Formula; Space group; Case; Theory; Remark; Total spin moment per cell [μ_B]; Maximum atom-resolved spin moment [μ_B]
AsBrMo; -; Se_Br in a sheet, 1/12 substitution; LDA; doubtful; 0.000; 0.000
rhombohedral I₃Sb; -; Si_Sb, -0.5% (0001) epitaxial strain, dopant fraction 1/8; PBEsol+D3; -; 1; 0.246
S₂Se₂VW; P3m1; Oᵢ⁰, simulation box of 24 atoms; PBE+D3(BJ); -; 0.178; 0.092
Ga5P2As2Sb; Cm; Fe substituting for Ga (next to 3 P and 1 Sb), 1 in 15; PBE; doubtful: the moment doesn't fit the electron count, so bands are partly filled on this k-mesh; 4; 3.035
O₂Ti; P3₁21; F_O, 1/18 substitution; r²SCAN; -; 0.926; 0.202
ordered Ga₀.₂₅Al₀.₇₅N; P4̄3m; C_N, 6.25% C-doped; PBEsol; -; 0.999; 0.248
orthorhombic Cl₂Pb; -; Sb_Pb, 12.5% Sb-doped; RPBE; -; 0.999; 0.344
cubic perovskite H₃LiSr; -; V_H⁰, simulation box of 40 atoms; WC; -; 0.999; 0.040
B₆N₅P; P31m; Nᵢ⁰, simulation box of 36 atoms; PBEsol; -; 1; 0.203
ordered In₀.₂₅Ga₀.₇₅Se; P3m1; Cl_Se (site 3 of 4), 1/16 substitution; PBE+D3(BJ); doubtful: the moment doesn't fit the electron count, so bands are partly filled on this k-mesh; 0.556; 0.034
ordered Zr₀.₅Ti₀.₅S₂; P3̄m1; Zrᵢ⁰, +1% biaxial strain in the (0001) plane, 24-atom supercell; revTPSS; doubtful: the moment doesn't fit the electron count, so bands are partly filled on this k-mesh; 0.667; 0.154
Mg3CdZn2O6; P3m1; Fe substituting for Zn (site 2 of 2), 1 in 6; r²SCAN; doubtful: the moment doesn't fit the electron count, so bands are partly filled on this k-mesh; 4.125; 3.733
InVO4; Cmcm; Sn substituting for In, 25% Sn; PBE; doubtful; 0.206; 0.053
ordered Mo₀.₅W₀.₅S₂; P3̄m1; In_W, 1/8 substitution; PBE+D3(BJ); doubtful; 0.146; 0.024
tetragonal scheelite BiO₄V; I4₁/a; Hf_Bi, 1/4 substitution; PBEsol; -; 1; 0.291
zinc-blende InP; F-43m; Ge substituting for In, 1 in 27; r²SCAN; doubtful; 0.000; 0.000